When cubic BiBa3Br3 (space group Pm-3m, No. 221) is calculated with r2SCAN+rVV10, the density is 4.58 g/cm³, the energy above competing phases is 89 meV/atom and the cohesive energy is 3.96 eV/atom.